harmonic transition-state theory on RPBE//rev-vdW-DF2 gives Si$_3$H$_8$* → SiH$_3$SiH$_2$SiH$_2$* + H*, Ni/Si-terminated NiSi(111), 0.6 iPr-dad nm⁻² precoverage (1.54 nm² cell, iPr-dad: 1,4-diisopropyl-1,4-diazabutadiene) (remark: getting through the layer probably has a higher barrier; no saddle, as the path falls straight to the products) a log10 of the reverse rate constant in s⁻¹ at 300 °C, per site at unit coverages of 3.5 and a log10 of the reactive sticking coefficient at 300 °C, neglecting site blocking by the layer of -9.0.
r2SCAN gives an O vacancy with added S near the interface of amorphous Al$_2$O$_3$ on β-Ga$_2$O$_3$(-201) (1.1 Å deep in a-Al$_2$O$_3$, measured from interface 1) (remark: one site in one model; a lower structure may be missing; not checked against measurements) a passivation reaction energy (negative if exothermic) exchanging atoms with orthorhombic S8 (Fermi level at mid-gap of β-Ga2O3) of -0.03 eV and a passivation reaction energy (negative if exothermic) from H2S, releasing H2 (Fermi level at mid-gap of β-Ga2O3) of 0.25 eV.